First-principles data

## an N dangling bond (backed by two Si) with S in place of the N near the interface of Si3N4 on the polar faces of GaN, 2.5 Å into the amorphous Si3N4 from interface 2, the N face, (000-1), of GaN against Si3N4
DFT (r2SCAN) results
remark: one site in one model; not checked against measurements
passivation reaction energy (negative if exothermic) exchanging atoms with orthorhombic S8 and N2 molecules (Fermi level at mid-gap of GaN): -1.43 eV

## S_N at a two-Si-backed N dangling-bond site near the Si₃N₄/Si(001) interface, 4.1 Å into the a-Si₃N₄ from interface 2
hybrid DFT (HSE06) results
remark: one site in one model; not checked against measurements
passivation reaction energy (negative if exothermic) exchanging atoms with orthorhombic S8 and N2 molecules (Fermi level at mid-gap of Si): 0.35 eV